DFT results

Compound	Symmetry	Theory	Result
monoclinic Pb$_2$STe$_3$Zn$_2$	Pm, no. 6	HSE06 hybrid DFT	calculated E$_g$^dir 1.144 eV
TaAgAl	I4mm	HSE06 hybrid DFT	lowest zone-centre optic mode frequency (negative when imaginary) 99.43 1/cm